Calculated properties

formula  space group  system  functional  remark  result
Ga₅PdRh₄  P4/mmm, no. 123  -  DFT (PBEsol)  -  c33 238.6 GPa; c44 65.64 GPa; Poisson's ratio (Hill) 0.366; longitudinal wave velocity of the polycrystalline aggregate 5.146 km/s; speed of sound (shear waves, polycrystal) 2.367 km/s; ΘD (elastic) 331.6 K
YbK₂CsP₂O₈  P-3m1, no. 164  neutral ytterbium-on-potassium antisite defect, 28-atom supercell  r2SCAN meta-GGA  4f levels left out; 4f moments left out  total magnetization of the cell 1 μB; largest local magnetic moment (spin contribution) 0.170 μB
delafossite CuYO₂  R-3m, no. 166  scandium-for-copper substitution, 1-in-7 replacement  HSE06 hybrid DFT  -  unit-cell parameter a 3.528 Å; length of lattice vector c 17.27 Å; ⟨dNN⟩ (dopant site, 2-fold coordination) 1.942 Å; relative change in volume per atom 1.167 %
CrCsTe₂  R-3m, no. 166  neutral tellurium-site vacancy, 28 atoms per supercell, pure elements as reference  HSE06 hybrid DFT  doubtful: it includes the strain energy of another functional's geometry  ΔEf 1.83 eV